Simulation summary

According to PET-OMat-S (machine-learned potential), Bi₂FeAlO₆ in #12 has a softest optical mode frequency at q = 0 (negative if unstable) of -188.9 cm⁻¹.

At the GW (G₀W₀@PBE) level, GaAl2As3 in P3m1 (on the lattice of GaAl2P3) shows a calculated band gap E_g of 1.73 eV.

According to r²SCAN, WGeO₄ in #52 (under biaxial strain of -0.5% in the (010) plane) has an a-axis lattice constant of 5.519 Å, a b of 11.44 Å, a unit-cell edge length c of 4.962 Å, a ρ_calc of 6.794 g/cm³, an average nearest-neighbor distance ⟨d_NN⟩ of 1.867 Å and a shortest W nearest-neighbour distance of 1.811 Å.

According to r²SCAN, dhcp Al in P63/mmc (at 6 GPa) has a volumetric change of -5.621 %.